Simulation summary

1. cubic IrCd3O6 (Ia-3), element: O, hole: whole: r2SCAN, with a whole hole O K-edge energy at the first inflection point (full core hole) 528.2 eV, photon energy of the first O K-edge NEXAFS peak (FCH) 528.6 eV, absorption cross-section at the first O K-edge peak with a full core hole 0.285 Mb, energy of the strongest O K-edge peak (full core hole) 533.9 eV